DFT results

Within r2SCAN meta-GGA, the Pt$_{W}$ defect in tungsten silicide [#139] (remark: not checked against measurements) is found to have a formation energy above that of the most favorable Pt site, at the W-rich extreme where the formation energy of a native defect falls to zero of 4.01 eV, a formation energy above that of the most favorable Pt site, at the Si-rich extreme where the formation energy of a native defect falls to zero of 0.00 eV and a formation energy above that of the most favorable Pt site, for chemical potentials at the middle of their allowed range of 0.00 eV.

Within HSE06 hybrid DFT, a F$_{i}$-As$_{Si}$ pair in alpha-quartz silicon(IV) oxide [#154] (charge +1, spin 1/2, about C1 symmetry, nucleus: O with 2 Si at 1.60 to 1.62 Å, 4.06 Å from the atom with the most spin) is found to have a site-projected net spin of p character (PAW sphere) of 0.017 electrons.

Within r²SCAN+rVV10, one N2 molecule in porous methylated silica glass (SiCOH) containing two CH3 groups per three Si (modeled by Si$_{27}$C$_{18}$O$_{45}$H$_{54}$) (at one cell's lowest site, centred 2.7 Å from the nearest atom of the undisturbed glass, closest contact N to H 2.78 Å) (remark: not checked against measurements; the glass is a bond-switching model) is found to have an E$_{sol}$ (vs. free gas, < 0 if bound) of -0.21 eV and an E$_{sol}$(with ZPE) − E$_{sol}$(without ZPE) of 0.02 eV.

the gas-phase ion-pair formation e⁻ + SiH(NsBu2) → SiH⁻ + NsBu2⁺ (rearranged) + e⁻ was studied in r²SCAN-D4//ωB97X-D3(BJ) (remark: not checked against measurements), where its thermochemical onset at 0 K equals 6.92 eV.

the solution-phase reaction H$_2$O$_2$ + Si(OH)(GeH$_3$)(SiH$_3$)$_2$ → H$_2$O + Si(OH)(SiH$_3$)$_2$(OGeH$_3$) (solvent: water) (undissociated molecules at 1 mol/L in pure water, no explicit solvent) was studied in LC-ωPBE-D3(BJ)/SMD//B3LYP-D4 (remark: checked against only a few measurements), where its ΔG of reaction (25 °C) equals -437.7 kJ/mol.

Within r²SCAN ΔSCF on r²SCAN+rVV10 geometries, a Si atom (in ClH2Si; bonded to 2 H and Cl, and to 3 Mo of the surface) of the adsorbed product of the step SiH2Cl2 → SiH2Cl* + Cl* on clean (110) surface of molybdenum (coverage 0.89 per nm²) (remark: not checked against measurements; the product may have lower forms) is found to have a work-function-corrected Si 2p3/2 BE shift (adsorbate-free surface Φ added) relative to Si coordinated by 2 H and 2 Cl in gas-phase SiH$_2$Cl$_2$ of -3.86 eV, an initial-state ΔBE of Si 2p3/2 (reference: Si bonded to 2 H and 2 Cl in SiH$_2$Cl$_2$ vapor, work function of the adsorbate-free surface added) of -0.34 eV and a final-state (screening) part of the Si 2p3/2 shift (relative to Si bonded to 2 H and 2 Cl in gaseous SiH2Cl2, after adding the adsorbate-free surface's work function) of -3.52 eV.

wurtzite-structure ZnO ((0001) film at +3% biaxial strain, uniform polarization reversal through the layered hexagonal structure) was studied in HSE06 on r²SCAN+rVV10 geometries, where its calculated E$_{gap}$ (at the transition state) equals 2.9 eV.

Within r²SCAN+rVV10, wurtzite GaN alloyed with Gd at 16.7% of the cation sites ((0001) film at -2% biaxial strain, one quasi-random Ga40Gd8N48 cell, uniform polarization reversal through the layered hexagonal structure) (remark: this method missed its lab check; real films switch at far lower fields) is found to have an intrinsic coercive field from the maximum slope of the switching path, forward of 46.8 MV/cm and an intrinsic E$_c$ from the steepest slope of the path (backward) of 44.2 MV/cm.

The La$_{Hf}$ defect in monoclinic hafnium(IV) oxide [#14] (charge -1, atom: O with 2 Hf at 1.97 to 2.07 Å and 1 La at 2.26 Å, 2.3 Å from the defect) was studied in r2SCAN meta-GGA, where its ground-state q$_{Bader}$(O) equals -1.29 e and its change in O Bader charge relative to the perfect crystal equals 0.00 e.

Within r²SCAN+rVV10//rev-vdW-DF2, Ir(hfac)(CO)2 adsorbed on Ir(211) (hfac: hexafluoroacetylacetonate) (remark: the same calculation in rev-vdW-DF2 missed its lab check on binding energies; some starts fell apart, so it may be short-lived) is found to have a ΔG$_{ads}$ (harmonic approximation, 200 °C, 10 Pa) of -3.63 eV, a ΔG$_{ads}$ (harmonic approximation, 300 °C, 10 Pa) of -3.34 eV and a ΔG$_{ads}$ (harmonic approximation, 400 °C, 10 Pa) of -3.05 eV.

The Zn$_{Ga}$ defect in indium gallium zinc oxide [#10] (Ga and Zn ordered in rows, charge -1, atom: O with 1 Ga at 1.86 Å and 3 Zn at 1.95 to 2.21 Å, 2.0 Å from the defect) was studied in PBEsol ΔSCF on r²SCAN geometries (remark: such values missed their lab check), where its O 1s BE shift referenced to the same crystallographic site in the pristine host equals -0.73 eV and its O 1s BE shift referenced to the mean over O sites in the pristine host equals -0.47 eV.

The band of the symmetric C-H stretch of CH3 bonded to Si (3 modes per cell) at the reacting site after the step O-H* + SiMe3(NMe2) → O-SiMe3* + HNMe2 on 2×1-reconstructed (100) face of silicon with each row consisting of identically oriented OH–Si–Si–H dimers (1.2 nm² cell) was studied in DFT (PBEsol) (remark: not checked against measurements; the product may have lower forms), where its infrared intensity per cell for polarization perpendicular to the surface equals 3.6 km/mol.